DFT results

- iron nickel phosphide (FeNiP) [P4/nmm]: GGA-PBEsol formation energy from the elements -0.53 eV atom⁻¹